Calculated properties

Calculations on tetragonal CdLi2O4Pb (I-42m, no. 121) with SevenNet-0 (machine-learned potential) (remark: doubtful: it relaxed to a cell whose proportions differ from the given one's by over 8%; without LO-TO splitting) yield a top optical phonon of 511 cm-1.